| Crystal | Symmetry | System | Functional | Theoretical bandgap energy [eV] |
|---|---|---|---|---|
| LaPd2SbAs | P4/nmm | - | HSE06 | 0.00 |
| Al4CO4 | Cmc21 | +1% uniaxial strain along [100] | SCAN | 4.30 |